At the r2SCAN level, AgNi2Ca8 in #2 shows a ħω_p of 2.77 eV, an RMS Fermi velocity of 3.50 ×10⁵ m/s, an electrical resistivity times electron MFP of 24.1 ×10⁻¹⁶ Ω m², a minimum plasma energy ħω_p of 2.55 eV, a maximum plasma frequency of 3.06 eV and a ρ × λ (best axis) of 20.7 ×10⁻¹⁶ Ω m². At the r2SCAN+rVV10 level, Ba3Na4P4 in #71 shows a mean atoms-in-molecules (AIM) basin volume for Na of 9.4 Å³, a mean atoms-in-molecules (AIM) basin volume for Ba of 29.3 Å³ and a mean atoms-in-molecules (AIM) basin volume for P of 39.3 Å³. According to r2SCAN, NaAg2(HF2)F2 in Fmm2 has a c-axis hole mass mh,c of 1.1 m_0, a hole effective mass along the a axis of 3.0 m_0 and a hole mass along the b-axis of 48 m_0. At the r2SCAN level, VNaP2S6 in #43 shows an effective mass of electrons of 32.00 m_0. At the r2SCAN+rVV10 shifted to the HSE06 gap level, ordered Sn0.75Ge0.25S in #6 shows a refractive index at 589 nm nearly normal to the bc plane of 4.15, a refractive index along the b axis at 589 nm of 4.43 and a refractive index at 589 nm at 4° to the c axis of 4.46. At the r2SCAN+U level, FeLi4P6O18 in #1 shows a volume per atom of 12.7 Å³/atom. At the HSE06 level, ReTaCe2N6 in #14 shows a theoretical band gap Eg of 0.00 eV. According to r2SCAN+U shifted to the HSE06 gap, FeClF in #131 has an ordinary-ray index of refraction at a wavelength of 589 nm of 1.78 and a refractive index along the c axis at 589 nm of 1.81.